Calculated properties

Crystal; System; Functional; Remark; Energy of the initial state relative to the neutral dangling bond alone, H2 in the gas and an electron at the conduction edge of Si [eV]; Energy of the transition state relative to the neutral dangling bond alone, H2 in the gas and an electron at the conduction edge of Si [eV]; Energy of the final state relative to the neutral dangling bond alone, H2 in the gas and an electron at the conduction edge of Si [eV]
dangling bond of Si3≡Si• type near the Si(001)/Al₂O₃ interface; 0.5 Å into the Si from interface 2, the lower (001) face of Si against Al2O3, total charge -1, reaction: Si-H + H in a bond of the channel → bare Si + H2; HISS; "one path at one site in one model; the bonds that change differ from those named; the same calculation in HSE06 missed its lab check"; -0.33; 0.95; -0.16